DFT results

Formula; System; Theory; min. d(N–Ru), adsorbate N to surface Ru [angstrom]; min. d(C–Ru), adsorbate C to surface Ru [angstrom]; Largest Δd(N-N) on adsorption [angstrom]; Largest Δd(C-C) on adsorption [angstrom]; Largest C-N bond length change, adsorbed minus free molecule [angstrom]
benzotriazole adsorbed on bare Ru(0001); coverage 0.99 per nm², intact; r²SCAN+rVV10; 2.11; 2.19; 0.139; 0.090; 0.064